Computed values

MnTcCl6 [R-3] was studied in r²SCAN+U, where its formation energy equals -1.19 eV per atom.